First-principles data

When IrPdCuGa [F-43m] (-1% biaxial strain in the (001) plane) is calculated with HSEsol+SOC, the volume is 13.1 Å³ per atom.
When ZrTiVN₃ [P312, trigonal] is calculated with r²SCAN, the volume is 10.5 Å³ per atom.
We ran r²SCAN+SOC on ScAl4As5 [I-4] and found that its volume is 24.0 Å³ per atom.
We ran SevenNet-l3i5 (machine-learned potential) on PdAu₄Sn [C2/m, monoclinic] ((010) plane strained biaxially by +2.25%) and found that its volume is 18.6 Å³ per atom.